First-principles data

Cr2Mn2Fe2GeSi (P-4m2)
functional: r²SCAN
spectral extent of optical hyperbolicity: 0.00 eV
mean imaginary part of the interband dielectric function from 800 to 2500 nm: 28

Pt3RhY2Si4 (#115)
functional: r²SCAN
spectral extent of optical hyperbolicity: 0.00 eV
mean imaginary part of the interband dielectric function from 800 to 2500 nm: 21

Sr2IrZn2 (C2/m)
functional: r²SCAN
spectral extent of optical hyperbolicity: 0.00 eV
mean imaginary part of the interband dielectric function from 800 to 2500 nm: 29

Sn2Au6Ba (#123)
functional: r²SCAN
spectral extent of optical hyperbolicity: 0.00 eV
mean imaginary part of the interband dielectric function from 800 to 2500 nm: 35

AuRh4Sc5 (#123)
functional: r²SCAN
spectral extent of optical hyperbolicity: 0.00 eV
mean imaginary part of the interband dielectric function from 800 to 2500 nm: 39

Cu2Pd3Y (#191)
functional: r²SCAN
spectral extent of optical hyperbolicity: 0.00 eV
mean imaginary part of the interband dielectric function from 800 to 2500 nm: 37

ordered ZnIn1.5Ga4.5 (#71)
functional: r²SCAN
spectral extent of optical hyperbolicity: 0.00 eV
mean imaginary part of the interband dielectric function from 800 to 2500 nm: 114

Ag3Cu2La2 (#12)
functional: r²SCAN
spectral extent of optical hyperbolicity: 0.00 eV
mean imaginary part of the interband dielectric function from 800 to 2500 nm: 36